DFT results

HSE06 hybrid DFT run on Hf6Zr2Mn [P-62m], yttrium substituting for zirconium (Y(Zr)), 1 in 6 finished: DOS within ~0.4 eV of E_F = 0.891 states/eV per atom
r2SCAN meta-GGA run on Sr2PtNSb [P4/mmm], indium substituting for antimony (In(Sb)), 1 in 6 finished: DOS within ~0.4 eV of E_F = 0.297 states/eV per atom
DFT (PBEsol) run on ZrCuAl [Imma], hafnium substituting for zirconium (Hf(Zr)), 8.33% Hf finished: DOS within ~0.4 eV of E_F = 0.942 states/eV per atom
DFT (PBEsol) run on Sc6ZrSe8 [I4/mmm] finished: DOS within ~0.4 eV of E_F = 0.545 states/eV per atom
DFT (PBEsol) run on YAuSi [P63mc] finished: DOS within ~0.4 eV of E_F = 0.462 states/eV per atom
DFT (PBEsol) run on Ga3Al3NAs5 [Pm] finished: DOS within ~0.4 eV of E_F = 0.036 states/eV per atom
HSE06 hybrid DFT run on ScGe3 [Cmcm], neutral scandium vacancy (V(Sc)), 32-atom cell finished: DOS within ~0.4 eV of E_F = 0.326 states/eV per atom
DFT (PBEsol) run on In3GaP2Sb2 [R3m] finished: DOS within ~0.4 eV of E_F = 0.051 states/eV per atom
r2SCAN+rVV10 run on MgZr12Al3 [P4/mmm], Pb substituting for Al (site 2 of 2), 1 in 6 finished: DOS within ~0.4 eV of E_F = 0.875 states/eV per atom
DFT (PBEsol) run on FePtAu4 [C2/m] finished: DOS within ~0.4 eV of E_F = 0.687 states/eV per atom, spin polarization near E_F = -52.99 %, highest spin magnetic moment among all atomic sites = 3.024 μ_B
HSE06 hybrid DFT run on Zr3PdNiCuAl3 [P-6] finished: DOS within ~0.4 eV of E_F = 0.462 states/eV per atom
HSE06 hybrid DFT run on TiSi2 [C2/c] finished: DOS within ~0.4 eV of E_F = 0.216 states/eV per atom